Calculated properties

compound, system, method, remark, activation energy relative to the separately adsorbed reactants [eV]
Si₃H₈(a) + Cl(a) → SiH₃SiH₂SiH₂(a) + HCl(a) step at the silicon-terminated (011) plane of PtSi (indexed with b < a < c), -, optB88-vdW//rev-vdW-DF2, the same calculation in rev-vdW-DF2 missed its lab check, 1.44
the reaction MoO2(C2H5)F* + H* → MoO2F* + C2H6* on Mo(110), -, r²SCAN+rVV10//rev-vdW-DF2, "the same calculation in rev-vdW-DF2 missed its lab check; the saddle is only one stage's, and another may be higher; DFT didn't follow the whole path", 0.77
the reaction SiCl* + H* → HCl* + Si* on Si-terminated hexagonal MoSi2(10-11), -, optB88-vdW//rev-vdW-DF2, the same calculation in rev-vdW-DF2 missed its lab check, 1.79
the reaction Al(CH3)* + H* → Al* + CH4* on Al/Co-terminated CoAl(110), -, r²SCAN+rVV10//rev-vdW-DF2, "the same calculation in rev-vdW-DF2 missed its lab check; a lower path, on which other bonds change too, may exist; the slab's lower magnetic state isn't used", 2.15
reaction Al(CH3CH(CH2)CH3)3Br* + TiBr3* → Al(CH3CH(CH2)CH3)2Br* + Ti(CH3CH(CH2)CH3)Br3* on Al-terminated γ-TiAl(110), -, r²SCAN+rVV10//rev-vdW-DF2, the same calculation in rev-vdW-DF2 missed its lab check; the energy of spin polarization is rev-vdW-DF2's; the slab's lower magnetic state isn't used, 0.77
surface step Ir(C₂H₅)Cl₂* + H* → IrCl₂* + C₂H₆* on the (111) face of iridium, -, rev-vdW-DF2, this method missed its lab check, 0.69
the reaction Si3H8* + Cl* → SiH3SiH2SiH2* + HCl* on Sc/Si-terminated ScSi(010) (axes c < a < b), -, RPBE//rev-vdW-DF2, "the program warned about an electronic state; freeing the products takes more than this barrier; only an estimate, as no saddle converged; a reactant or product has no intact minimum", 2.13
reaction Ru(EtCp)(dmpd)* + O* → Ru(CH3C(CH)CHC(CH2)CH3)(EtCp)* + OH* on Ru(0001) precovered with 5.0 O per nm², "1.59 nm² cell, dmpd: 2,4-dimethylpentadienyl", r²SCAN+rVV10//rev-vdW-DF2, the same calculation in rev-vdW-DF2 missed its lab check on clean surfaces' barriers, 1.28
elementary step WOCl₄(ads) + H(ads) → WOCl₃(ads) + HCl(ads) on tetragonal WSi₂(112) with Si termination, -, rev-vdW-DF2, "this method missed its lab check; the saddle is only one stage's, and another may be higher; a lower path, on which other bonds change too, may exist; the barrier may be far too high, as the path may not begin at the reactant's lowest pose; DFT didn't follow the whole path", 2.00
surface step SiF* + H* → HF* + Si* over Si-terminated TaSi₂(101̄2), -, r²SCAN+rVV10//rev-vdW-DF2, the same calculation in rev-vdW-DF2 missed its lab check, 2.33
the reaction H2O* + O* → 2 OH* on Co/Si-terminated CoSi2(110), -, r²SCAN+rVV10//rev-vdW-DF2, the same calculation in rev-vdW-DF2 missed its lab check, 0.16
RhCl(PF₃)₂* + Al(CH₃)₂* → Al(CH₃)₂Cl* + Rh(PF₃)₂* step on the (110) surface of RhAl with mixed Al/Rh termination, -, RPBE//rev-vdW-DF2, "only an estimate, as no saddle converged; the top lies below the separated reactants or products", -0.34
cyclo[CCCH₂CH₂CCHCHCH₂]* + O* → cyclo[CCCH₂CHCCHCHCH₂]* + OH* on Rh(211), -, rev-vdW-DF2, this method missed its lab check, 1.25
surface step NH₃* + Cl* → NH₂* + HCl* on the (111) face of copper, -, r²SCAN+rVV10//rev-vdW-DF2, the same calculation in rev-vdW-DF2 missed its lab check; the top lies below the separated reactants or products, 1.83
conversion of AlI* + H* to Al* + HI* over Al₃Ta(110) with Al termination, -, RPBE//rev-vdW-DF2, "the surface itself rearranges; probably too high; only an estimate, as no saddle converged", 1.00
surface step H₂O* + I* → HI* + OH* on the (111) face of nickel, -, RPBE//rev-vdW-DF2, -, 1.95